First-principles data

Task: estimate the r2SCAN meta-GGA result for the (201) facet of Mg2 O8 Te3 (No. 15) (outermost layer Te (out of MgTe), subsurface O, O, O, O, Mg (out of MgTe), Te, MgTe, O, O, O, O, O, O, O, O, MgTe and Te, from the bulk band edges).
Answer: conduction band minimum below the vacuum level 2.45 eV

Task: estimate the r²SCAN with HSE06 band edges result for Ca(N3)2 (Fddd) (remark: only lower bounds).
Answer: p-type Fermi-level pinning energy relative to the valence band maximum 2.85 eV and n-type doping limit (E_CBM − E_F) -0.15 eV

Task: estimate the r2SCAN meta-GGA result for Ba2 F9 Zn2 (No. 62).
Answer: total magnetic moment per atom 0.08 μ_B/atom

Q: What does r2SCAN meta-GGA give for the (011) facet of O3 Sr1 Ti1 (No. 74) (outermost layer SrO2, subsurface Ti, from the bulk band edges)?
A: The conduction band minimum below the vacuum level is 2.67 eV.
Experiment gives O3 Sr1 Ti1 (perovskite, Pm-3m) an electron affinity of 4.1 eV.